DFT results

| crystal | symmetry | system | experiment | method | WF [eV] |
|---|---|---|---|---|---|
| (100) cubic vanadium nitride surface | - | - | VN (Fm-3m): work function 2.75 eV (thermionic emission) | r²SCAN | 3.6 |
| (010) MnAl₂ surface | Immm | - | - | r²SCAN | 3.9 |
| (112) HfMnSi surface | Pnma | - | - | r²SCAN | 4.2 |
| MnBi (manganese bismuth) | P4/nmm | (001) surface plane | - | r²SCAN+rVV10 | 4.4 |
| (0001) NaTi₃N₄ surface | R3̄m | - | - | r²SCAN | 2.6 |
| (110) V₃Tc₃MnRu surface | P4mm | - | - | r²SCAN+rVV10 | 4.8 |
| TaNiB | Cmcm | (010) surface, no spin | - | r²SCAN | 5.1 |
| (100) Ta₂ReSi surface | P4₂/n | - | - | r²SCAN | 4.6 |
| Fe5Co3Ni2 | P4/mmm | (110) surface | - | r²SCAN | 4.8 |
| (112) ZrMoN₂ surface | Pnma | - | - | r²SCAN | 4.1 |
| (110) inverse Heusler Fe₂RhGe surface | - | - | - | r²SCAN | 4.7 |
| (001) Hf₂Se₃ surface | Fddd | - | - | r²SCAN | 4.0 |